DFT results

| Crystal | Case | Theory | Remark | Energy change from the stoichiometric interface (relative to O2 at 0 K, uncorrected) [eV per O added] |
|---|---|---|---|---|
| a shorted capacitor of polar (Pca21) Hf0.5Zr0.5O2 (001) between W(110) electrodes | 8 cation planes thick, ordered alloy, bcc W strained to fit the film, abrupt single-domain model, polarization counted from cubic fluorite, with 1 O added for each outermost cation at its top interface, polarized toward the top interface | LDA on r2SCAN+rVV10 geometries | not checked against measurements; includes any change in the interface's reconstruction | -4.35 |
| a shorted capacitor of polar (Pca21) Hf0.5Zr0.5O2 (001) between Ti-ended TiN(111) electrodes | 8 cation planes thick, ordered alloy, rock-salt TiN strained to fit the film, abrupt single-domain model, polarization counted from cubic fluorite, with 1/2 O added for each outermost cation at its top interface, polarized toward the top interface | LDA on r2SCAN+rVV10 geometries | not checked against measurements; the reference film became distorted at an interface; includes any change in the interface's reconstruction | -5.53 |
| a shorted capacitor of polar (Pca21) Hf0.5Zr0.5O2 (111) between Ru(0001) electrodes | 6 cation planes thick, ordered alloy, hcp Ru strained to fit the film, abrupt single-domain model, polarization counted from cubic fluorite, with 1/4 O added for each outermost cation at its top interface, polarized away from the top interface | RPBE on r2SCAN+rVV10 geometries | not checked against measurements; includes any change in the interface's reconstruction | -1.70 |
| a shorted capacitor of polar (Pca21) Hf0.5Zr0.5O2 (001) between Mo(110) electrodes | 8 cation planes thick, ordered alloy, bcc Mo strained to fit the film, abrupt single-domain model, polarization counted from cubic fluorite, with 1/2 O added for each outermost cation at its top interface, polarized away from the top interface | PBEsol on r2SCAN+rVV10 geometries | not checked against measurements; includes any change in the interface's reconstruction | -3.97 |